Simulation summary

At the HISS level, Ga3AlPN3 (Pm) (-1.6% uniaxial strain along [100]) shows a calculated lowest direct band-gap energy E_dir of 1.465 eV, a strain energy of 3.362 meV/atom and a uniaxial tensile stress (negative in compression) of -5.204 GPa. At the rVV10 level, Te2Se (P6_3mc, hexagonal) (uniaxial strain ∥ [1-100]: +2%) shows a lowest optical-branch frequency at the BZ center (negative for an imaginary mode) of 22.44 cm^-1. At the DFT-PBEsol level, Ba2CaB2O6 (R-3m, rhombohedral) shows a compression modulus of 88 GPa. At the DFT (r2SCAN) level, Heusler VFe2Si (pressure: 7.5 GPa) (remark: without LO-TO splitting) shows a top zone-centre optical mode of 380 cm^-1. At the SevenNet-0 (machine-learned potential) level, IrPdO4 (Cmmm) shows a volume of 11 Å³/atom. At the BEEF-vdW level, Pb3Ge4 (R-3m) shows an electronic DOS in a window of about ±0.4 eV centered on the Fermi energy of 0.186 states/eV per atom. At the DFT-PBEsol level, Ta3W (P2/m, monoclinic) shows an electronic DOS in a window of about ±0.2 eV centered on the Fermi energy of 0.990 states/eV per atom, a mean Fermi speed of 4.989 10⁵ m/s, an isotropically averaged Drude plasma energy of 7.604 eV and a ρ_0λ averaged over transport directions of 5.561 10⁻¹⁶ Ω m². According to BEEF-vdW, RePt8 (I4/mmm, tetragonal) has an electronic DOS in a window of about ±0.2 eV centered on the Fermi energy of 1.379 states/eV per atom. According to PET-MAD-S 1.6 (machine-learned potential), ordered YTe0.75Se1.25 (Fmm2, orthorhombic) has an E_f of -1.6 eV atom⁻¹. At the PET-MAD-S 1.6 (machine-learned potential) level, Ba4H4At3Cl (I4mm) shows a volume of 31 Å³/atom. At the r2SCAN+D3(BJ) level, 4Hb-tantalum disulfide (P6_3/mmc, hexagonal) shows a lowest optical-branch frequency at the BZ center (negative for an imaginary mode) of 19.47 cm^-1. According to optPBE-vdW, Pt10CuNi (Imm2) (remark: doubtful) has an E_f of 0.0 eV atom⁻¹. At the vdW-DF3-opt1 level, NaCu2 (Fd-3m) shows a volume of 15 Å³/atom. According to PET-OMAD-S (machine-learned potential), AuInS2 (R-3m, rhombohedral) (remark: without LO-TO splitting) has a top zone-centre optical mode of 418 cm^-1. According to DFT (r2SCAN), Ir2AgAuSn8 (I4/mmm, tetragonal) (remark: without LO-TO splitting) has a top zone-centre optical mode of 169 cm^-1. At the DFT-PBEsol level, TlGeSbI6 (P312, trigonal) shows a volume of 41 Å³/atom. According to N12, Sc4Zn3CdSn4 (Imm2, orthorhombic) has an electronic DOS in a window of about ±0.4 eV centered on the Fermi energy of 0.445 states/eV per atom. According to DFT (r2SCAN), Ca3N2 (calcium nitride) (P6_3/mmc, hexagonal) has a volume of 19 Å³/atom. According to B1WC, In2SbGaAlAs5 (Cm) (+3% uniaxial strain along [001]) has a calculated band gap of 0.7 eV. According to rVV10, Ga2H2IBr3 (P3m1, trigonal) has a volume of 21 Å³/atom. At the hybrid DFT (HSE06) level, Pb7C3 (Imm2, orthorhombic) shows a volume of 26 Å³/atom. According to hybrid DFT (HSE06), Sn2Ge3S2Se3 (R3m, rhombohedral) (pressure: 0.5 GPa) has a calculated band gap of 0.3 eV. According to SevenNet-0 (machine-learned potential), HfSnO4 (Cmmm, orthorhombic) (ε_biax = +0.5% in the (001) plane) has a strain energy of 0.584 meV/atom and an average of the two in-plane principal stresses (tension taken as positive) of 1.463 GPa. At the DFT (LDA) level, Ti6InGe (P-6m2) shows a calculated band gap of 0.0 eV.